compound & space group & theory & maximum hopping amplitude t$_{max}$ of the frontier d bands [eV] & spread in frontier d-orbital energies ε$_{d}$ [eV] & bandwidth W of the frontier d states [eV] & dimensionality of the strong-hopping network \\
\hline
NbSiSe$_{3}$ & R$\bar{3}$ & r²SCAN & 0.547 & 0.36 & 2.32 & 2 \\
Ba$_{2}$Sr$_{5}$Ta$_{4}$V$_{2}$O$_{21}$ & R32 & r²SCAN & 0.284 & 0.04 & 1.35 & 2 \\
vanadium(IV) oxide(M1) & - & r²SCAN & 0.634 & 3.03 & 5.99 & 3 \\
Ba$_{2}$MoO$_{4}$ & I4/mmm & r²SCAN & 0.401 & 0.01 & 3.42 & 2 \\
MoOCl2 & Immm & r²SCAN & 0.674 & 4.46 & 6.90 & 2 \\